At the r2SCAN meta-GGA level, Ni2CuAl3 (space group #156) shows a ΔEf of -0.21 eV per atom. According to PET-OMat-S (machine-learned potential), WSn3S3Se5 (space group Pm) (remark: doubtful: it includes the strain energy of another functional's geometry) has a ΔEf of -0.32 eV per atom. According to DFT (PBEsol), Ag2TiWO6 (space group #146) has a ΔEf of -1.81 eV per atom. According to PET-MAD-S 1.6 (machine-learned potential), Ag3ClI2 (space group Imm2) has a ΔEf of -0.47 eV per atom. According to DFT-LDA, ScAgCuAl (space group #216) has a ΔEf of -0.40 eV per atom. According to HSE06 hybrid DFT, CrIr3 (space group #221) (remark: doubtful: it includes the strain energy of another functional's geometry) has a ΔEf of -0.21 eV per atom. At the r2SCAN meta-GGA level, ordered AlAs0.375Sb0.625 (space group #160) (R3m-type order, 38% pairs of dissimilar atoms) shows a ΔEf of -0.35 eV per atom. At the MS-PBEl level, Fe3Pb (space group #194) (remark: doubtful: it includes the strain energy of another functional's geometry) shows a ΔEf of 0.21 eV per atom. According to r2SCAN meta-GGA, Li3VSSe3 (space group R3m) has a ΔEf of -1.16 eV per atom. At the r²SCAN+rVV10 level, CaNiPt3S5O3 (space group #8) (remark: not the ground state) shows a ΔEf of -0.82 eV per atom. According to MS-B86bl, MoFe3 (space group #221) has a ΔEf of 0.14 eV per atom. According to RPA@r²SCAN, InSH (space group #187) (remark: doubtful: it includes the strain energy of another functional's geometry) has a ΔEf of 0.06 eV per atom.